DFT results

| Compound | Symmetry | System | Theory | Shortest Ar-Ti interatomic distance [angstrom] | Shortest Ar-Si interatomic distance [angstrom] | d(Ar–V_Si) with the vacancy at the nearest ideal Si site [angstrom] |
|---|---|---|---|---|---|---|
| TiSi2 | Fddd | Ar trapped at a vacancy of Ti, Ar next to 4 Ti and 10 Si, one Si atom moved from its own site to a site of Ti | DFT (r2SCAN) | 2.62 | 2.83 | 0.09 |